DFT results

When Cd3Zr2O7 [#36] is calculated with r²SCAN, the lattice thermal conductivity along a at 300 K by the Boltzmann equation in r2SCAN is 1.90 W/(m K), the lattice thermal conductivity along b at 300 K by the Boltzmann equation in r2SCAN is 2.12 W/(m K), the lattice thermal conductivity along c at 300 K by the Boltzmann equation in r2SCAN is 2.27 W/(m K), the free path beyond which half of the heat is carried at 300 K by the Boltzmann equation in r2SCAN is 9.4 nm, the mean lattice thermal conductivity with one isotope of each element at 300 K by the Boltzmann equation in r2SCAN is 2.10 W/(m K) and the share of the heat-carrying phonons' scattering that is by four-phonon collisions at 300 K by the Boltzmann equation in r2SCAN is 28.8 %. We ran r²SCAN on β-Ge3N4 [P63/m] and found that its lattice thermal conductivity along a at 300 K by the Boltzmann equation in r2SCAN is 38.96 W/(m K), its lattice thermal conductivity along b at 300 K by the Boltzmann equation in r2SCAN is 38.96 W/(m K), its lattice thermal conductivity along c at 300 K by the Boltzmann equation in r2SCAN is 104.31 W/(m K), its free path beyond which half of the heat is carried at 300 K by the Boltzmann equation in r2SCAN is 92.0 nm, its mean lattice thermal conductivity with one isotope of each element at 300 K by the Boltzmann equation in r2SCAN is 70.32 W/(m K) and its share of the heat-carrying phonons' scattering that is by four-phonon collisions at 300 K by the Boltzmann equation in r2SCAN is 6.0 %.